Calculated properties

ordered Ba0.75Sr0.25 (space group Fm-3m) | PET-OMAD-S (machine-learned potential) | volume: 56.2 Å³ per atom